First-principles data

formula; symmetry; system; functional; result
CaCuAs; P63/mmc; (11-23) surface; r²SCAN+rVV10; surface energy 1.25 J/m2
T2 phase W5SiB2; -; H_{i}; r2SCAN meta-GGA; "binding energy of one added H atom -0.65 eV; volume that one added H atom takes up 2.1 Å³; change of the cell's net moment with one H atom added 0.00 μB"
Pr2Ir6B4H; Amm2, #38; nonmagnetic calculation; r2SCAN meta-GGA; formation energy -0.59 eV/atom
NbVO5; Pnma, #62; -; r²SCAN+rVV10; magnetic moment 0.00 μB/atom